First-principles data

With hybrid DFT (HSE06), we obtain for Co<sub>Hf</sub> in monoclinic HfO<sub>2</sub> (net spin moment: 3 μB for charge +2, 2 μB for charge +1, metastable defect configuration for charge +1) (remark: the same atoms are lower as another defect; the spin is unsure; such values missed their lab check) an effective mode energy in charge state +2, one-dimensional +2/+1 configuration coordinate of 23 meV, a Franck–Condon relaxation energy in charge state +1 after a vertical transition from charge state +2 of 0.97 eV, a S<sub>HR</sub> in charge state +1, from the geometry of charge state +2 of 33, an effective mode energy in charge state +1, one-dimensional +2/+1 configuration coordinate of 23 meV and a PL FWHM (0 K, electron capture, initial charge +2) of 0.45 eV.